We ran r2SCAN on Mg2CuScS4 (I-42m) and found that its density is 2.718 g/cm³, its mean distance to the nearest neighbour is 2.381 Å, its lattice constant a is 5.549 Å, its lattice constant c is 11.32 Å and its mean distance from the Sc site to its 4 nearest neighbours is 2.457 Å.
When UPd2Sn2 (I4/mmm) is calculated with PBEsol, the density is 10.87 g/cm³, the mean distance to the nearest neighbour is 2.755 Å, the lattice constant a is 4.326 Å, the lattice constant c is 11.24 Å and the mean distance from the Sn site to its 5 nearest neighbours is 2.627 Å.
When Ag3BiInNi (P3m1) is calculated with r2SCAN, the density is 10.06 g/cm³, the mean distance to the nearest neighbour is 2.774 Å, the lattice constant a is 4.550 Å, the lattice constant c is 6.497 Å and the mean distance from the Ag site to its 10 nearest neighbours is 2.962 Å.
When BaLi2Pd (Cmcm) is calculated with r2SCAN, the density is 4.201 g/cm³, the mean distance to the nearest neighbour is 2.826 Å, the lattice constant a is 4.349 Å, the lattice constant b is 11.47 Å, the lattice constant c is 8.167 Å and the mean distance from the Li site to its 6 nearest neighbours is 2.807 Å.
When Ni3Pt4Sn (I4/mmm) (opposite spins on successive (100) layers) is calculated with PBEsol, the density is 16.12 g/cm³ and the mean distance to the nearest neighbour is 2.629 Å.
We ran r2SCAN on GeHKO2 (Cmcm) and found that its density is 2.863 g/cm³, its mean distance to the nearest neighbour is 1.845 Å, its lattice constant a is 6.692 Å, its lattice constant b is 7.203 Å, its lattice constant c is 6.966 Å and its mean distance from the Ge site to its 3 nearest neighbours is 1.630 Å.
We ran r2SCAN on CdPd5 (C2/m) and found that its density is 11.48 g/cm³, its mean distance to the nearest neighbour is 2.784 Å, its lattice constant a is 4.855 Å, its lattice constant b is 8.403 Å, its lattice constant c is 4.855 Å and its β of the conventional cell is 109.8 °.
When CuNi (Pm-3m) is calculated with r2SCAN, the density is 9.298 g/cm³, the mean distance to the nearest neighbour is 2.420 Å, the lattice constant a is 2.795 Å and the mean distance from the Ni site to its 8 nearest neighbours is 2.420 Å.
We ran r2SCAN on Al2Cu3W (P63/mmc) and found that its density is 8.990 g/cm³, its mean distance to the nearest neighbour is 2.470 Å, its lattice constant a is 4.085 Å, its lattice constant c is 10.95 Å and its mean distance from the W site to its 14 nearest neighbours is 2.751 Å.
We ran r2SCAN on AlAu5 (Pmmn) and found that its density is 16.43 g/cm³, its mean distance to the nearest neighbour is 2.698 Å, its lattice constant a is 2.977 Å, its lattice constant b is 10.30 Å, its lattice constant c is 6.672 Å and its mean distance from the Au site to its 12 nearest neighbours is 2.920 Å.
We ran r2SCAN on Ca2O6SrU (R-3) and found that its density is 5.280 g/cm³, its mean distance to the nearest neighbour is 2.174 Å, its lattice constant a is 6.022 Å, its lattice constant c is 15.07 Å and its mean distance from the Ca site to its 3 nearest neighbours is 2.298 Å.
When LaSb5Y4 (I4/m) is calculated with r2SCAN, the density is 5.903 g/cm³, the mean distance to the nearest neighbour is 3.106 Å, the lattice constant a is 9.931 Å, the lattice constant c is 6.294 Å and the mean distance from the La site to its 6 nearest neighbours is 3.190 Å.
We ran HSE06 on Pb2CdBeS4 (P3m1) and found that its density is 5.235 g/cm³, its mean distance to the nearest neighbour is 2.488 Å, its lattice constant a is 3.966 Å, its lattice constant c is 15.46 Å and its mean distance from the S site to its first shell of neighbours is 2.610 Å.
We ran PBEsol on CaInSn (P63/mmc) and found that its density is 5.826 g/cm³, its mean distance to the nearest neighbour is 3.113 Å, its lattice constant a is 5.173 Å, its lattice constant c is 6.731 Å and its mean distance from the In site to its 3 nearest neighbours is 2.986 Å.
When AsLaO4 (I41/amd) is calculated with HSE06, the density is 5.147 g/cm³, the mean distance to the nearest neighbour is 1.821 Å, the lattice constant a is 7.395 Å, the lattice constant c is 6.556 Å and the mean distance from the As site to its 4 nearest neighbours is 1.694 Å.
When ZrCoGa5 (P4/mmm) is calculated with PBEsol, the density is 7.569 g/cm³, the mean distance to the nearest neighbour is 2.538 Å, the lattice constant a is 4.077 Å, the lattice constant c is 6.582 Å and the mean distance from the Zr site to its 12 nearest neighbours is 2.868 Å.
When Hg4SSeTe2 (I-4) is calculated with r2SCAN, the density is 7.699 g/cm³, the mean distance to the nearest neighbour is 2.667 Å, the lattice constant a is 6.319 Å, the lattice constant c is 12.62 Å and the mean distance from the Hg site to its 4 nearest neighbours is 2.739 Å.
When CoMo (R-3m) is calculated with r2SCAN (remark: not the ground state), the density is 9.473 g/cm³, the mean distance to the nearest neighbour is 2.664 Å, the lattice constant a is 2.664 Å, the lattice constant c is 13.25 Å and the mean distance from the Co site to its 12 nearest neighbours is 2.678 Å.
When Hf3Zn5 (Pmmm) is calculated with r2SCAN, the density is 10.64 g/cm³, the mean distance to the nearest neighbour is 2.788 Å, the lattice constant a is 3.824 Å, the lattice constant b is 4.191 Å, the lattice constant c is 8.393 Å and the mean distance from the Zn site to its 12 nearest neighbours is 2.872 Å.
We ran PBEsol on TaV4Zr (I212121) and found that its density is 8.633 g/cm³, its mean distance to the nearest neighbour is 2.620 Å, its lattice constant a is 7.142 Å, its lattice constant b is 7.147 Å and its lattice constant c is 14.35 Å.
When YbFeIn5 (P4/mmm) is calculated with PBEsol (remark: not the ground state), the density is 8.754 g/cm³, the mean distance to the nearest neighbour is 2.838 Å, the lattice constant a is 4.537 Å, the lattice constant c is 7.399 Å and the mean distance from the Fe site to its 8 nearest neighbours is 2.697 Å.
When Cu2LaMg (Fm-3m) is calculated with PBEsol, the density is 6.142 g/cm³, the mean distance to the nearest neighbour is 2.943 Å, the lattice constant a is 6.797 Å and the mean distance from the La site to its 8 nearest neighbours is 2.943 Å.
When AgInSe2 (P1) is calculated with PBEsol, the density is 5.767 g/cm³, the mean distance to the nearest neighbour is 2.575 Å, the lattice constant a is 8.514 Å, the lattice constant b is 8.520 Å and the lattice constant c is 8.520 Å. Experiment gives AgInSe2 (chalcopyrite, I-42d) a density of 5.82 g/cm³ (298 K).
When pyrite-type GeN2 (Pa-3) (-1% (001) biaxial strain) is calculated with r2SCAN, the density is 6.609 g/cm³, the mean distance to the nearest neighbour is 1.632 Å, the shortest distance from N to its first shell of neighbours is 1.453 Å, the longest distance from N to its first shell of neighbours is 1.453 Å and the strain normal to the (001) plane is 0.489 %.